Computed values

[HSE06] Pb2AlTaO6 in P4/mmm: calculated electronic band gap = 2.6 eV
[LDA] hafnium cobalt nickel silicide (HfCoNiSi3) in R3m, -1% biaxial strain in the (0001) plane: calculated electronic band gap = 0.0 eV
[AK13] sodium lutetium bismuth oxide (NaLuBi2O6) in R3: electron band mass = 0.61 mₑ
[GGA-PBEsol] AuAsTe4 in C2/m, -1.5% uniaxial strain along [100]: unit-cell edge length a = 12.41 Å, b-axis length = 4.246 Å, lattice constant c = 7.072 Å, mass density = 8.334 g cm⁻³, ⟨d_NN⟩ = 2.832 Å, shortest center-to-vertex distance in the Au coordination polyhedron = 2.810 Å
[r2SCAN+D3(BJ)] HgZn3Se2Te2 in R3m, -1% uniaxial strain along [1-100]: mean atomic volume = 27 Å³ per atom
[optB88-vdW] hexagonal GaS, +1% uniaxial strain along [11-20] (remark: without LO-TO splitting): ω_max(Γ) = 354 cm^-1 [observed: unstrained GaS (β, P63/mmc): highest zone-centre phonon = 357.6 cm⁻¹ (298 K, A1g mode, Raman)]
[optB88-vdW] LuGeTe in P4/nmm: mean atomic volume = 25 Å³ per atom
[LAK] lanthanum osmium silicide (LaOsSi3) in I4mm: mean atomic volume = 18 Å³ per atom